Calculated properties

| Formula | Space group | Method | Remark | Formation energy [eV per atom] | measured |
|---|---|---|---|---|---|
| ordered Cd0.8Hg0.2Te | R3m | MACE-MPA-0 (machine-learned potential) | - | -0.4 | - |
| Ag5NaAu2 | Cmmm | PBEsol | - | -0.1 | - |
| GaIn5As2Sb4 | C2 | WC | doubtful: it includes the strain energy of another functional's geometry | -0.1 | - |
| CuCaBa | I4mm | PBEsol | - | 0.0 | - |
| GaAuSr4 | P4/mmm | r²SCAN | - | -0.4 | - |
| Au2GeS3 | Cmc21 | r²SCAN | - | -0.2 | - |
| ordered Ba0.5Sr0.5Ag2S2 | C2/m | AM05 | - | -0.8 | - |
| BiYMn2O6 | R3 | PBEsol | - | -2.1 | - |
| CuTiGe | P-62m | HSE06 | doubtful: it includes the strain energy of another functional's geometry | -0.4 | - |
| Ga2BP3 | P3m1 | r²SCAN | - | -0.3 | - |
| Mg3BeH4F4 | C2 | PBEsol | - | -1.7 | - |
| BeCd4SeTe4 | Imm2 | LDA | doubtful: it includes the strain energy of another functional's geometry | -0.3 | - |
| CuSbS | Pnma | PBEsol | - | -0.1 | - |
| ordered LiSn0.5Ge0.5Br3 | R3 | r²SCAN | - | -1.2 | - |
| CdHfSc4 | P4/mmm | vdW-DF2 | - | 0.0 | - |
| ZnPt2Fe | P4/mmm | r²SCAN | - | -0.5 | - |
| ordered Rb0.5Na0.5ZnAs | P-3m1 | r²SCAN | - | -0.6 | - |
| InPdSr | P-6m2 | r2SCAN+SOC | - | -0.6 | - |
| MgZnPtO4 | Imma | r2SCAN+D3(BJ)-ATM | doubtful: it includes the strain energy of another functional's geometry | -1.7 | - |
| AsSBr | P63mc | rev-vdW-DF2 | - | -0.4 | - |
| AgAuCaGeTe4 | I-4 | HSE06 | doubtful: it includes the strain energy of another functional's geometry | -0.5 | - |
| Ti3NbMoSi3 | P4mm | PBEsol | - | -0.4 | - |
| NiNb | P4/nmm | MS-B86bl | - | -0.1 | NiNb (phase not stated): formation enthalpy = -45.2 kJ/mol |
| ordered Ge0.75Sn0.25 | P-6m2 | r²SCAN | - | 0.1 | - |